Calculated properties

CaNbNO₂ (space group No. 108)
functional: HISS
remark: doubtful
harmonic average of the effective mass of holes over crystal directions: 0.502 mₑ

orthorhombic tridymite (SiO₂) (space group No. 20), ε = -3% along [001], all other strain components zero
functional: MACE-MPA-0 (machine-learned potential)
strain-induced change in total energy: 3.518 meV per atom
σ_uniaxial (tensile > 0): -2.343 GPa

GaAl4N5 (space group Imm2)
functional: r2SCAN+D3(BJ)-ATM
lowest optical-branch frequency at the BZ center (negative for an imaginary mode): 162.1 cm⁻¹
orientationally averaged electronic relative permittivity εr,∞: 4.451
static refractive index n(0) averaged over directions: 2.110

NbV3C4 (space group Pmmm)
functional: vdW-DF2
density of states within about 0.2 eV of the Fermi energy: 0.600 states/eV per atom

fluorite-type SrCl2 (space group Fm-3m), +2.4% biaxial strain in the (111) plane, other dimensions held
functional: PET-OMat-S+D3(BJ) (machine-learned potential)
strain-induced change in total energy: 7.766 meV per atom
average of the two in-plane principal stresses (tension taken as positive): 1.699 GPa

LaScCu₂O₂Te₂ (space group No. 99), with the lattice vectors of LuScCu₂O₂Te₂
functional: SevenNet-l3i5 (machine-learned potential)
lowest optical-branch frequency at the BZ center (negative for an imaginary mode): 44.89 cm⁻¹

ZnAl3 (space group C2/m)
functional: PBEsol
room-temperature resistivity: 3.9 μΩ-cm

zinc magnesium sulfide (Zn₅MgS₆) (space group No. 12)
functional: r2SCAN
lowest optical-branch frequency at the BZ center (negative for an imaginary mode): 30.01 cm⁻¹

RbAcSe2 (space group P63/mmc), on the lattice of RbAcTe2
functional: r2SCAN+D4
remark: without LO-TO splitting
highest-frequency Γ mode without LO–TO splitting: 146 cm⁻¹

InSiS₃ (space group No. 162)
functional: r2SCAN
remark: doubtful: it includes the strain energy of another functional's geometry
formation enthalpy: -0.73 eV per atom

Pd₂PtCu intermetallic (space group No. 123)
functional: SevenNet-0 (machine-learned potential)
bulk modulus B0: 200 GPa

Ge₅C₃ (space group No. 8), (001)-plane biaxial strain: -1%
functional: HSE06
mean atomic volume: 14.1 Å3/atom

ordered GeSe₀.₅Te₀.₅ (space group No. 160), ε = +3% along [11̄00], all other strain components zero
functional: HSE06
calculated minimum direct band gap: 1.481 eV

ordered Mg₀.₅Cd₀.₅S (space group No. 160), uniaxial strain ε = +0.5% along [0001]
functional: G0W0+BSE
index of refraction at 589 nm (excitons included): 2.324

MgSiO3 (space group R3c)
functional: r2SCAN
unit-cell parameter a: 4.825 Å
c lattice constant: 12.43 Å
mass density: 3.991 g/cm³
mean nearest-neighbor separation: 1.804 Å
shortest Si–X distance (X in the first shell): 1.756 Å
longest Si bond length in the first coordination shell: 1.860 Å
observed: MgSiO3 (phase not stated): density 3.19 g/cm³ (monoclinic)

niobium gold carbide (Nb₂AuC) (space group No. 166), (101̄0)-plane biaxial strain: +1%
functional: LDA
density of states within about 0.2 eV of the Fermi energy: 0.478 states/eV per atom
average vF: 4.906 10⁵ m/s
strain-induced change in total energy: 3.291 meV per atom
average of the two in-plane principal stresses (tension taken as positive): 3.746 GPa